Computed values

LAK gives ordered Mg0.5Zn0.5MoO4 in P2, no. 3 (remark: doubtful: it includes the strain energy of another functional's geometry) an energy of mixing ΔE_mix (reference states: ZnMoO4 and MgMoO4, both in space group P2/c) of 0.136 meV per atom.

r2SCAN gives ordered Mg0.25Zn0.75MoO4 in C2, no. 5 an energy of mixing ΔE_mix (reference states: ZnMoO4 and MgMoO4, both in space group P2/c) of -0.298 meV per atom.

PBEsol gives ordered Mg0.75Zn0.25MoO4 in C2, no. 5 an energy of mixing ΔE_mix (reference states: ZnMoO4 and MgMoO4, both in space group P2/c) of -0.374 meV per atom.